Calculations on the Bi_Mo defect in ordered W0.5Mo0.5SSe (P-6m2) (1 in 4) with PBE+D3(BJ) yield a unit cell dimension a of 3.324 Å, a length of lattice vector c of 12.21 Å, an average distance from the impurity site to the 6 nearest atoms of 2.642 Å and an atomic volume change ΔΩ/Ω_0 of 5.255 %.
Calculations on As substituting for S (next to 2 Mo and 1 W) in NbW2MoS8 (Pmm2) (1 in 32) with r²SCAN+D3(BJ) yield a unit cell dimension a of 3.220 Å, a unit-cell edge length b of 12.20 Å, a length of lattice vector c of 5.582 Å, an average distance from the impurity site to the 3 nearest atoms of 2.535 Å and an atomic volume change ΔΩ/Ω_0 of 0.163 %.
With PBEsol, we obtain for Ba2LaCu2TlO7 (Pmm2) a unit cell dimension a of 3.881 Å, a unit-cell edge length b of 12.51 Å and a length of lattice vector c of 3.908 Å.
Calculations on Zr3NbC4 (R-3m) with PBE yield a unit cell dimension a of 3.286 Å, a length of lattice vector c of 32.25 Å, a density ρ of 6.849 g/cm3, a mean nearest-neighbour (NN) spacing of 2.312 Å and a shortest interatomic distance of 2.275 Å.
Calculations on HfSiO4 (Cmmm) with PBE yield a unit cell dimension a of 6.377 Å, a unit-cell edge length b of 6.579 Å and a length of lattice vector c of 2.980 Å.
Calculations on ordered Sn0.5Si1.5GeC (Pmm2) with PBEsol yield a unit cell dimension a of 3.161 Å, a unit-cell edge length b of 3.800 Å and a length of lattice vector c of 10.84 Å.
Calculations on GeSb2Se4 (R3m) with rev-vdW-DF2 yield a unit cell dimension a of 4.023 Å, a length of lattice vector c of 39.02 Å, a density ρ of 5.756 g/cm3, a mean nearest-neighbour (NN) spacing of 2.792 Å and a mean interlayer distance of 13.01 Å.
Calculations on the O_N defect (site 1 of 6) in InGa3Al2N6 (Cm) (1 in 12) with PBE yield a unit cell dimension a of 17.02 Å, a unit-cell edge length b of 3.245 Å, a length of lattice vector c of 5.292 Å, an average distance from the impurity site to the 4 nearest atoms of 2.086 Å and an atomic volume change ΔΩ/Ω_0 of 1.315 %.
Calculations on AlB2N3 (Imm2) with PBE yield a unit cell dimension a of 2.734 Å, a unit-cell edge length b of 8.213 Å and a length of lattice vector c of 3.935 Å.
Calculations on TiMoN2 (P-3m1) with LDA yield a unit cell dimension a of 2.816 Å, a length of lattice vector c of 5.501 Å, a density ρ of 7.551 g/cm3, a mean nearest-neighbour (NN) spacing of 2.116 Å and a shortest interatomic distance of 2.102 Å.
Calculations on Sr2TiRuO6 (P4/mmm) with PBEsol yield a unit cell dimension a of 5.539 Å, a length of lattice vector c of 3.842 Å, a density ρ of 5.920 g/cm3, a mean nearest-neighbour (NN) spacing of 2.094 Å and an average distance between Sr and its 12 nearest neighbours of 2.752 Å.
Calculations on the Zr_Ti defect in 1T-TiSe2 (1 in 9) with r²SCAN+D3(BJ) yield a unit cell dimension a of 3.566 Å, a length of lattice vector c of 6.057 Å, an average distance from the impurity site to the 6 nearest atoms of 2.649 Å and an atomic volume change ΔΩ/Ω_0 of 2.029 %.
With PBEsol, we obtain for KNbO3 (Pm-3m) a unit cell dimension a of 3.986 Å, a density ρ of 4.719 g/cm3, a mean nearest-neighbour (NN) spacing of 2.158 Å and an average distance between Nb and its 6 nearest neighbours of 1.993 Å. In the lab, KNbO3 (Pm-3m) shows a = 4.007 Å (perovskite, single lattice constant given, cubic cell implied) and a density of 4.634 g/cm³ (cubic perovskite, calculated from crystal structure).
With PBEsol, we obtain for the Sn_Tl defect in B2 MgTl (Pm-3m) (12.5% Sn) a unit cell dimension a of 3.608 Å, an average distance from the impurity site to the 8 nearest atoms of 3.148 Å and an atomic volume change ΔΩ/Ω_0 of -0.694 %.
With PBE, we obtain for Ta3SbO10 (Pm) a unit cell dimension a of 3.882 Å, a unit-cell edge length b of 3.877 Å, a length of lattice vector c of 13.15 Å and a conventional unit cell angle β of 90.71 °.
Calculations on Fe3PtPd4Ni4 (Pm) with PBE yield a unit cell dimension a of 5.371 Å, a unit-cell edge length b of 3.689 Å, a length of lattice vector c of 8.439 Å and a conventional unit cell angle β of 108.3 °.
With PBEsol, we obtain for the Al_In defect in ordered Sc0.75In0.25N (Pmmm) (1 in 4) a unit cell dimension a of 3.181 Å, a unit-cell edge length b of 4.498 Å, a length of lattice vector c of 6.318 Å, an average distance from the impurity site to the 6 nearest atoms of 2.156 Å and an atomic volume change ΔΩ/Ω_0 of -2.195 %.
Calculations on the Bi_Ge defect in beta-Ge3N4 (P6_3/m) (1 in 12) with r2SCAN yield a unit cell dimension a of 8.148 Å, a length of lattice vector c of 3.139 Å, an average distance from the impurity site to the 4 nearest atoms of 2.143 Å and an atomic volume change ΔΩ/Ω_0 of 4.069 %.
Calculations on the S_N defect (site 2 of 2) in Ti8CN3 (Cmmm) (1 in 6) with PBEsol yield a unit cell dimension a of 7.058 Å, a unit-cell edge length b of 7.055 Å, a length of lattice vector c of 6.153 Å, an average distance from the impurity site to the 6 nearest atoms of 2.249 Å and an atomic volume change ΔΩ/Ω_0 of 4.358 %.
Calculations on the Si_P defect (next to 4 Ga) in Ga2AlB2P5 (Cm) (1 in 15) with PBE yield a unit cell dimension a of 6.253 Å, a unit-cell edge length b of 3.612 Å, a length of lattice vector c of 15.29 Å, an average distance from the impurity site to the 4 nearest atoms of 2.327 Å and an atomic volume change ΔΩ/Ω_0 of 0.141 %.
With PBE, we obtain for Ge substituting for As in In2SbAs (P-4m2) (under +2% of biaxial strain in the (001) plane, 12.5% Ge) a unit cell dimension a of 4.630 Å, a length of lattice vector c of 6.277 Å, an average distance from the impurity site to the 4 nearest atoms of 2.702 Å and an atomic volume change ΔΩ/Ω_0 of 0.192 %.
With rev-vdW-DF2, we obtain for the In_Ge defect (site 3 of 4) in ordered GeS0.25Te0.75 (Pm) (under +4.5% of biaxial strain in the (010) plane ({11-20} on the underlying hexagonal axes), 12.5% In) a unit cell dimension a of 4.498 Å, a unit-cell edge length b of 4.040 Å, a length of lattice vector c of 12.44 Å, a mean shortest interatomic distance from the doping site of 2.734 Å and an atomic volume change ΔΩ/Ω_0 of -0.025 %.
With PBE, we obtain for the P_N defect in rock salt ZrN (12.5% P) a unit cell dimension a of 4.696 Å, an average distance from the impurity site to the 6 nearest atoms of 2.485 Å and an atomic volume change ΔΩ/Ω_0 of 6.782 %.
With LDA, we obtain for beta-GaAlO3 a unit cell dimension a of 11.91 Å, a unit-cell edge length b of 2.939 Å and a length of lattice vector c of 5.683 Å.